First-principles data

The (010) surface of Sc6GeS5 in C2/m (16.5 Å film) was studied in r²SCAN+SOC, where its work function equals 2.9 eV.
A (11-20)-cut slab of ZrAuGa (film thickness ~9 Å) was studied in SOGGA, where its work function equals 4.5 eV.
cubic NbCr (110) in Pm-3m (6.5 Å thick film) was studied in HSE06, where its work function equals 4.4 eV.
The (010) surface of In2Au2Sn in P21/m (7.1 Å film) was studied in PBEsol, where its work function equals 4.4 eV.
hexagonal Sc3Pt3CuGe2 (10-10) in P-62m (11.4 Å thick film) was studied in r²SCAN+SOC, where its work function equals 4.0 eV.
Within HSEsol, monoclinic Co2PtNi2 (001) in C2/m (8.1 Å thick film) (remark: doubtful: the run may have ended in a false, metastable or unconverged electronic or spin state) is found to have a work function of 4.0 eV.
The point defect S_Cl in a sheet of RuTlOCl4 (substitution level 1/16) was studied in optPBE-vdW (remark: doubtful), where its work function equals 6.7 eV.
A (010) film of Au2Zn2Al (about 14 Å thick (on the ordered crystal's own axes)) was studied in SG4, where its work function equals 4.3 eV.
Within mBEEF, the (101) surface of RhCu in I41/amd (9.9 Å film) is found to have a work function of 4.9 eV.
hexagonal ZrMn6Ge6 (10-11) in P6/mmm (3.8 Å thick film) was studied in PBEsol, where its work function equals 4.6 eV.
Within r2SCAN, orthorhombic RuIrO4 (010) in Cmmm (9.5 Å thick film) is found to have a work function of 6.0 eV.
tetragonal HfTiTa2Ge2 (100) in I4mm (5.7 Å thick film) was studied in mBEEF, where its work function equals 4.1 eV.
The (11-20) surface of CoCu6Al in R-3m (6.0 Å film) was studied in HISS, where its work function equals 4.7 eV.
Within MS-PBEl, the (100) surface of WPd3 in Pmmn (9.0 Å film) is found to have a work function of 5.0 eV.
Within MVS, the point defect Br_F in a sheet of TiF (substitution level 1/18) is found to have a work function of 3.9 eV.
orthorhombic ZrInSn (001) in Cmcm (10.4 Å thick film) was studied in v2-sregTM, where its work function equals 4.1 eV.
A (111) film of NbW (about 7 Å thick, with Ta for the outermost Nb) was studied in r2SCAN, where its work function equals 3.6 eV.
The (101) surface of TaV2Mn3 in P4/mmm (8.3 Å film) was studied in SG4, where its work function equals 3.9 eV.
Within optB88-vdW, a 2D slab of rhombohedral Ta2CSb2 in R-3m (2L) (remark: doubtful) is found to have a work function of 4.5 eV.
Within HSE06, tetragonal Fe2IrAl3 (110) in P4/mmm (8.2 Å thick film) (remark: doubtful) is found to have a work function of 4.7 eV.
Within PBEsol, the (110) surface of ZrIrNiAl in F-43m (6.6 Å film) is found to have a work function of 4.1 eV.
A (110) film of PtAg (about 8 Å thick ({100} on the underlying cubic axes)) was studied in PBEsol, where its work function equals 5.0 eV.
Within WC, a (100)-cut slab of TaV5C4 (with a thickness of about 12 Å, orientation given in the ordered crystal's own axes) is found to have a work function of 4.4 eV.
A (100)-cut slab of Ta2WMo6 (film thickness ~12 Å, plane indexed on the ordered lattice, Nb replacing the outermost Mo atoms) was studied in HSE06, where its work function equals 3.5 eV.